Simulation summary

formula  symmetry  case  functional  remark  result
Fe5Ga  C2/m  -  DFT-r2SCAN  -  density of states within about 0.2 eV of the Fermi level 0.479 states/eV per atom; spin polarisation near the Fermi level -23.37 %; largest spin moment on one atom 2.728 μB
HfGeTe (1 0 0) surface  P4/nmm  d_slab = 5.8 Å  DFT-r2SCAN  -  density of states within about 0.2 eV of the Fermi level 0.638 states/eV per atom
ordered Zr0.5Ti0.5B2 (11-20) surface  P6/mmm  d_slab = 9.3 Å  HSE12s  -  density of states within about 0.2 eV of the Fermi level 0.339 states/eV per atom
UBN (1 0 0) surface  Cmcm  d_slab = 5.3 Å  optPBE-vdW  -  density of states within about 0.2 eV of the Fermi level 1.697 states/eV per atom
MoAl (1 1 0) surface  Fd-3m  d_slab = 6.5 Å  HSEsol  -  density of states within about 0.2 eV of the Fermi level 0.460 states/eV per atom
Y5PtAu4 (1 1 0) surface  P4/mmm  d_slab = 7.5 Å  DFT-r2SCAN  -  density of states within about 0.2 eV of the Fermi level 0.795 states/eV per atom
Nb6CN2  P-31m  (10-10) surface, 9.2 Å film  DFT-PBEsol  -  density of states within about 0.2 eV of the Fermi level 0.687 states/eV per atom
InNiO3 (0 0 1) surface  Pnma  d_slab = 7.6 Å  DFT-r2SCAN  -  density of states within about 0.2 eV of the Fermi level 0.133 states/eV per atom; spin polarisation near the Fermi level 69.73 %; largest spin moment on one atom 0.989 μB
Mo8Ru  I4/mmm  (110) surface, 13.2 Å film  DFT-r2SCAN  doubtful  density of states within about 0.2 eV of the Fermi level 0.975 states/eV per atom
Ta3WRu2 (1 0 1) surface  P4/mmm  d_slab = 6.0 Å  r2SCAN+SOC  -  density of states within about 0.2 eV of the Fermi level 0.991 states/eV per atom
IrCo5  P-62m  (10-10) surface, 7.5 Å film  DFT-HSE06  -  density of states within about 0.2 eV of the Fermi level 0.274 states/eV per atom; spin polarisation near the Fermi level -22.82 %; largest spin moment on one atom 2.180 μB
MgRh2Zn2  P4/mbm  -  DFT-r2SCAN  -  density of states within about 0.2 eV of the Fermi level 0.316 states/eV per atom
Ta5WRu4 (1 1 0) surface  P4/mmm  d_slab = 4.5 Å  DFT-r2SCAN  -  density of states within about 0.2 eV of the Fermi level 0.844 states/eV per atom
Nb2CN (11-20) surface  P6_3/mmc  d_slab = 6.2 Å  DFT-r2SCAN  -  density of states within about 0.2 eV of the Fermi level 0.375 states/eV per atom
Ba2O (1 0 0) surface  P4/nmm  d_slab = 7.6 Å  r2SCAN+SOC  -  density of states within about 0.2 eV of the Fermi level 1.028 states/eV per atom
Sc4Pd2Al  R-3m  (0001) surface, 22.0 Å film  r2SCAN+rVV10  -  density of states within about 0.2 eV of the Fermi level 0.641 states/eV per atom
L12 PuPd3 (1 1 1) surface  -  d_slab = 4.7 Å  MS0  -  density of states within about 0.2 eV of the Fermi level 6.444 states/eV per atom
La3Cu2Zn (1 1 0) surface  P4/mmm  d_slab = 10.3 Å  r2SCAN+D4+SOC  -  density of states within about 0.2 eV of the Fermi level 0.961 states/eV per atom
LaAgPb  P63mc  (11-20) surface, 9.7 Å film  r2SCAN+SOC  -  density of states within about 0.2 eV of the Fermi level 0.247 states/eV per atom
Mg3Y3IrPt2  P-62m  -  SG4  -  density of states within about 0.2 eV of the Fermi level 0.651 states/eV per atom
Pt3Au2Cu4 (1 0 0) surface  C2/m  d_slab = 12.0 Å  DFT-r2SCAN  doubtful  density of states within about 0.2 eV of the Fermi level 0.445 states/eV per atom
Mo4ReS9Te  Cm  sheet, 1 layer  DFT-r2SCAN  -  density of states within about 0.2 eV of the Fermi level 0.289 states/eV per atom; spin polarisation near the Fermi level 7.88 %; largest spin moment on one atom 0.428 μB
FeCo4Pt  -  slab model of the (10-10) surface, ≈10 Å thick, Co → Pd substitution at the outermost Co sites  DFT-PBEsol  -  density of states within about 0.2 eV of the Fermi level 0.798 states/eV per atom; spin polarisation near the Fermi level -53.51 %; largest spin moment on one atom 2.939 μB
V3C2 (0 1 0) surface  Cmcm  d_slab = 4.6 Å  r2SCAN+rVV10  -  density of states within about 0.2 eV of the Fermi level 0.748 states/eV per atom
YScInAl (1 1 0) surface  F-43m  d_slab = 10.0 Å  rev-vdW-DF2  -  density of states within about 0.2 eV of the Fermi level 0.714 states/eV per atom
Pd2AuSi4  R-3m  -  DFT-PBEsol  -  density of states within about 0.2 eV of the Fermi level 0.287 states/eV per atom
La3Pd2NiSn3 (10-10) surface  P-62m  d_slab = 6.6 Å  HSE12s  -  density of states within about 0.2 eV of the Fermi level 0.654 states/eV per atom
HfZrSbAs  P-3m1  -  DFT-HSE06  -  density of states within about 0.2 eV of the Fermi level 0.200 states/eV per atom
SrMgTiPt2 (1 0 0) surface  I-4m2  d_slab = 8.5 Å  DFT-PBEsol  -  density of states within about 0.2 eV of the Fermi level 1.125 states/eV per atom
HfTi2Al4 (1 0 1) surface  I4/mmm  d_slab = 8.3 Å  DFT-r2SCAN  -  density of states within about 0.2 eV of the Fermi level 0.744 states/eV per atom
VFeGa  -  slab model of the (110) surface, ~10 Å thick  HSE12  -  density of states within about 0.2 eV of the Fermi level 0.354 states/eV per atom
ZrRhAu  I4mm  -  WC  -  density of states within about 0.2 eV of the Fermi level 0.648 states/eV per atom; mean Fermi velocity 2.963 10⁵ m/s